Simulation summary

mBJ gives CsLiPdH₂ (space group I4mm) a calculated smallest direct gap of 1.164 eV.

hybrid DFT (HSE06) gives Ag₂HgGeSe₂Te₂ (space group Fmm2) (at the lattice parameters of Ag₂HgSnSe₂Te₂) a calculated smallest direct gap of 0.211 eV.

r²SCAN+rVV10 gives ordered Sc₀.₅Ga₀.₅N (space group R-3m) (uniaxial [11-20] strain of +0.8%) a calculated smallest direct gap of 3.262 eV.

HSE06+D3 gives HHgCl₃ (space group P-1) (at p = 1.5 GPa) a calculated smallest direct gap of 4.417 eV.

DFT (r2SCAN) predicts that PtS (space group P4₂/mmc) ((110) in-plane biaxial strain of -0.8%) has a calculated smallest direct gap of 0.842 eV. Measurements on unstrained PtS (P42/mmc) find a band gap of 0.64 eV (thermal gap).

DFT (LDA) gives Ga₂AlBSb₄ (space group P-42m) (remark: doubtful: the gap is so narrow that the bands may be crossed or inverted) a calculated smallest direct gap of 0.290 eV.

hybrid DFT (HSE06) gives AsO₂ (space group C2/c) a calculated smallest direct gap of 3.520 eV.

optPBE-vdW gives SnPt₃S₆Se₂ (space group P3m1) a calculated smallest direct gap of 0.799 eV.

SCAN gives Hg3Zn4Se7 (space group I-4m2) (on the lattice of Hg3Zn4S7) a calculated smallest direct gap of 0.699 eV.

hybrid DFT (HSE06) gives InBNP (space group P3m1) (at p = 10 GPa) a calculated smallest direct gap of 0.875 eV.

RS-DDH predicts that chalcopyrite BeSiN2 (space group I-42d) has a calculated smallest direct gap of 5.364 eV.

hybrid DFT (HSE06) gives AlRhF6 (space group R-3) (+3% uniaxial strain along [1-100], other dimensions held) a calculated smallest direct gap of 4.256 eV.

hybrid DFT (HSE06) gives CGe₂Si₅ (space group I-42m) (shear strain of +1.5% between the [110] and [001] directions) a calculated smallest direct gap of 0.836 eV, a strain energy E_s of 1.211 meV per atom and a tangential stress of 1.468 GPa.

PBE0 predicts that Pb₃SnSTe₃ (space group R3m) (remark: doubtful: this method may have relaxed the cell to another structure than the given one) has a calculated smallest direct gap of 1.491 eV.

MS2 gives MgCN₂ (space group R-3m) ((11-20) in-plane biaxial strain of +1%, no out-of-plane cell relaxation) a calculated smallest direct gap of 4.786 eV.

DFT (LDA) predicts that TeAsBr (space group P6₃mc) has a calculated smallest direct gap of 0.833 eV.

DFT (r2SCAN) predicts that wurtzite MgSe (space group P6₃mc) ((11-20) in-plane biaxial strain of +3.6%, no out-of-plane cell relaxation) has a calculated smallest direct gap of 2.974 eV. When unstrained MgSe (zinc blende, F-43m) is measured, the band gap is 4.05 eV (300 K).

hybrid DFT (HSE06) gives Ge4RuP4 (space group P1) (+3% biaxial strain in the (001) plane, other dimensions held) a calculated smallest direct gap of 1.833 eV, a strain energy E_s of 26.56 meV per atom and a mean biaxial stress (tension positive) of 7.335 GPa.

DD-RSH-CAM+SOC gives LiSc₂TaO₆ (space group R3) ((0001) in-plane biaxial strain of +0.75%) a calculated smallest direct gap of 7.543 eV.

revPBE0 gives MgGeS₂ (space group R-3m) a calculated smallest direct gap of 2.556 eV.

mBJ gives InAsO₄ (space group I4₁/a) a calculated smallest direct gap of 3.580 eV.

r²SCAN0 predicts that ordered Ag₂ZnSiSe₁.₅S₂.₅ (space group P1) (+4.5% [100] uniaxial strain, lateral dimensions fixed) has a calculated smallest direct gap of 3.386 eV.

DFT (r2SCAN) gives NaMgAs (space group P-6m2) a calculated smallest direct gap of 1.059 eV.

DD-r²SCANH+SOC gives CsRb₂MgBr₅ (space group Immm) ((100) in-plane biaxial strain of -0.75%) a calculated smallest direct gap of 6.811 eV.

hybrid DFT (HSE06) predicts that Cu₂ZnSnS₄ (space group I-4) ((001) in-plane biaxial strain of -1.2%) has a calculated smallest direct gap of 1.343 eV.

optPBE-vdW gives RbAuF₆ (space group R-3m) a calculated smallest direct gap of 2.025 eV.

hybrid DFT (HSE06) gives ScAuF₄ (space group P4/mmm) a calculated smallest direct gap of 2.878 eV.

DD-r²SCANH+SOC predicts that CaY₂O₄ (space group Fd-3m) has a calculated smallest direct gap of 7.266 eV.

AM05 gives Ba₂AlTaO₆ (space group P4/mmm) a calculated smallest direct gap of 1.299 eV.

r²SCAN-L predicts that SrInClBr₂ (space group P2₁/m) ((001) in-plane biaxial strain of +2.4%) has a calculated smallest direct gap of 3.209 eV.

r²SCANh predicts that ordered Ba₀.₅Ca₀.₅Se (space group R-3m) has a calculated smallest direct gap of 3.412 eV.

DD-RSH-CAM gives ordered Ga₀.₅Al₀.₅N (space group Pmn2₁) ((001) in-plane biaxial strain of -3%) a calculated smallest direct gap of 5.046 eV.